{"formula": "monoclinic Cu2NiSc8", "sg": "C2/m", "xc": "r2SCAN meta-GGA", "log moment slope with log volume": 1.25, "hydrostatic bulk modulus [GPa]": 73.6}
{"formula": "cubic NbCaBa2O6", "sg": "Fm-3m", "xc": "r2SCAN meta-GGA", "calculated band gap [eV]": 0.00}
{"formula": "monoclinic Ga2Ru3Sc2", "sg": "C2/m", "xc": "r2SCAN meta-GGA", "resistivity times mean free path along worst axis [×10⁻¹⁶ Ω m²]": 36.5}
{"formula": "orthorhombic CuPd4Fe", "sg": "Cmmm", "xc": "r2SCAN meta-GGA", "interband ε2 (3 eV)": 10, "interband ε2 (5 eV)": 5.3}
{"formula": "KSnBr2F", "sg": "P21/m", "xc": "HSE06 hybrid DFT", "calculated least direct gap [eV]": 3.85, "calculated band gap with spin-orbit coupling [eV]": 3.64, "calculated least direct gap with spin-orbit coupling [eV]": 3.78}
{"formula": "CaNi3Sn2", "sg": "P63/mmc", "xc": "r2SCAN meta-GGA", "calculated band gap [eV]": 0.00}
{"formula": "triclinic C6H18CoHgN4Sb2Se5", "sg": "P-1", "xc": "r2SCAN+rVV10", "mean Bader basin volume (Se) [Å³]": 34.8}
{"formula": "monoclinic FeYKCl6", "sg": "C2", "xc": "r2SCAN+U+rVV10", "mean spins with what they induce (Fe) [μB]": 4}